At the PBEsol on rescaled r2SCAN geometries level, cleavage through a sheet of interstitial He in the (111) plane of Si (Fd-3m) (1.95 He per nm² or 1 per 4 primitive cells of the plane, neutral cell, cut between atomic planes 2.36 Å apart) (remark: not checked against measurements; may depend on the slab's thickness; less certain, as the guest may lift the face's reconstruction) shows a relaxed ΔW_sep per He atom (bulk-to-surface E_seg, negative if embrittling) of -1.03 eV, a relative change in relaxed work of separation with respect to the pure crystal of -11.3 % and an ideal work of separation to form two relaxed surfaces of 2.51 J m-2. At the DFT-r2SCAN level, cleavage through a sheet of interstitial He in the (111) plane of Cu (Fm-3m) (4.52 He per nm² or 1 per 4 primitive cells of the plane, neutral cell, cut between atomic planes 2.06 Å apart) (remark: not checked against measurements; the guests' form in the crystal is probably only metastable) shows a relaxed ΔW_sep per He atom (bulk-to-surface E_seg, negative if embrittling) of -4.17 eV, a relative change in relaxed work of separation with respect to the pure crystal of -96.2 % and an ideal work of separation to form two relaxed surfaces of 0.121 J m-2.